First-principles data

polar orthorhombic HfO2 (space group 29) with cation-site Mg at 6.25% and compensating O vacancies on 3.12% of the O sublattice ((001) epitaxial film, -2% biaxial strain, alloy modeled by one Hf30Mg2O62 SQS) was studied in HSE06 on r2SCAN+rVV10 geometries (remark: not checked against measurements), where its computed band gap (counting any defect levels) equals 5.50 eV. Within HSE06 on r2SCAN+rVV10 geometries, polar orthorhombic HfO2 (space group 29) with cation-site Sc at 6.25% and compensating O vacancies on 1.56% of the O sublattice (epitaxial constraint: polar phase (111), biaxial strain -3%, orientation of lowest energy for this phase, 1 SQS, Hf30Sc2O63) (remark: not checked against measurements) is found to have a computed band gap (counting any defect levels) of 4.98 eV. Within r2SCAN+rVV10, tetragonal (P42/nmc) Hf0.5Zr0.5O2:Y,F with Y at a cation-site fraction of 3.12% and F at an anion-site fraction of 1.56% (no applied stress, one SQS realization with cell contents Zr16Hf15YO63F) (remark: not checked against measurements) is found to have a computed band gap (counting any defect levels) of 4.79 eV. a Janus monolayer of SnS-type Ge2STe with the GeS half above and the GeTe half below (polar initial guess, then relaxed) was studied in PBEsol with spin-orbit coupling (remark: not checked against measurements; another form is lower than the polar one), where its computed band gap equals 0.67 eV. Within r2SCAN+rVV10, a bilayer of HfSSe (Se-Hf-S from the bottom) on SnS2 in AbC BaC stacking (sites lettered from the bottom, anions in capitals, strained to a common lattice) (remark: not checked against measurements) is found to have a computed band gap of 0.90 eV. Within HSE06 on r2SCAN+rVV10 geometries, wurtzite ZnO containing 25 at.% calcium relative to total cations ((0001) epitaxial film, -3% biaxial strain, alloy modeled by one Zn36Ca12O48 SQS) (remark: this method missed its lab check) is found to have a computed band gap (counting any defect levels) of 3.16 eV. Within rev-vdW-DF2, a SnSSe (Se-Sn-S from the bottom) on HfSe2 bilayer in AbC BcA stacking (bottom-up stacking notation, uppercase anions, strained into a commensurate 1×1 cell) (remark: not checked against measurements) is found to have a computed band gap of 0.37 eV. Within HSE06 on r2SCAN+rVV10 geometries, wurtzite GaN with 8.33% Mg and 8.33% Hf on the cation sublattice ((0001) film, 0% biaxial strain, Ga40Mg4Hf4N48 SQS cell, homogeneous polarization switching via the h-BN-like structure) is found to have a computed band gap (at the transition state) of 2.85 eV.